Formula	Space group	Case	Theory	Remark	Result
Co₉AgCu₂	P-1, triclinic	biaxially strained by -1.5% in the (001) plane, cell otherwise fixed	MACE-MPA-0 (machine-learned potential)	-	energy relative to the unstrained cell 6.720 meV/atom; mean in-plane stress, positive in tension -6.405 GPa
cubic strontium titanate	Pm-3m, cubic	biaxially strained by +2.4% in the (111) plane, cell otherwise fixed	optB88-vdW	-	energy relative to the unstrained cell 17.43 meV/atom; mean in-plane stress, positive in tension 9.265 GPa
Ti₇W₅	Cmmm, orthorhombic	(001) in-plane biaxial strain of -3%	EAM (force field)	-	energy relative to the unstrained cell 22.11 meV/atom; mean in-plane stress, positive in tension -6.880 GPa
YbLa2O4I	P4/mmm	+2% biaxial strain in the (001) plane	DFT-r2SCAN	4f levels left out	energy relative to the unstrained cell 8.972 meV/atom; mean in-plane stress, positive in tension 3.782 GPa
WMo2S2Se4	Cm	-2.4% biaxial strain in the (001) plane	r2SCAN+D3(BJ)	-	energy relative to the unstrained cell 10.02 meV/atom; mean in-plane stress, positive in tension -3.519 GPa
CrCo₃	I4/mmm, tetragonal	biaxially strained by +1% in the (001) plane, cell otherwise fixed	SevenNet-0 (machine-learned potential)	-	energy relative to the unstrained cell 2.299 meV/atom; mean in-plane stress, positive in tension 3.358 GPa
Au₂CuSn₄	C2/m, monoclinic	(010) in-plane biaxial strain of +4.5%	DFT-r2SCAN	doubtful	energy relative to the unstrained cell 23.88 meV/atom
Cu2CdSnTe4	I-42m	+3% uniaxial strain along [100], other dimensions held	MACE-MPA-0 (machine-learned potential)	-	energy relative to the unstrained cell 4.701 meV/atom; uniaxial stress, positive in tension 1.586 GPa
delafossite silver indium oxide	-	biaxially strained by -3% in the (11-20) plane, cell otherwise fixed	DFT-PBEsol	-	energy relative to the unstrained cell 31.11 meV/atom; mean in-plane stress, positive in tension -11.82 GPa
Ag₂CdSnTeS₂Se	Cm, monoclinic	+2.4% [010] uniaxial strain, lateral dimensions fixed	PET-MAD-S 1.6+D3(BJ) (machine-learned potential)	-	energy relative to the unstrained cell 2.732 meV/atom; uniaxial stress, positive in tension 1.384 GPa
AuSbO2	R-3m	-2% biaxial strain in the (0001) plane	MS1	-	energy relative to the unstrained cell 4.516 meV/atom; mean in-plane stress, positive in tension -1.929 GPa
gray arsenic	-	ε_[11-20] = +1.5%, uniaxial	HSE06+D3(BJ)	-	energy relative to the unstrained cell 1.695 meV/atom; uniaxial stress, positive in tension 1.891 GPa
BaPdS2	Cmcm	-2% biaxial strain in the (001) plane	DFT-r2SCAN	-	energy relative to the unstrained cell 7.574 meV/atom; mean in-plane stress, positive in tension -2.333 GPa
ordered SnS₀.₂₅Se₀.₇₅	C2/m, monoclinic	ε_[001] = -2.4%, uniaxial	SCAN	-	energy relative to the unstrained cell 3.047 meV/atom; uniaxial stress, positive in tension -1.417 GPa
Sb₂Se₂Te	R3m, rhombohedral	under +2.4% shear between [11-20] and [0001]	PBEsol+D3(BJ)	-	energy relative to the unstrained cell 2.441 meV/atom; shear stress 1.176 GPa
coesite (silica)	-	ε_[001] = -2.4%, uniaxial	BKS (force field)	-	energy relative to the unstrained cell 2.436 meV/atom; uniaxial stress, positive in tension -2.839 GPa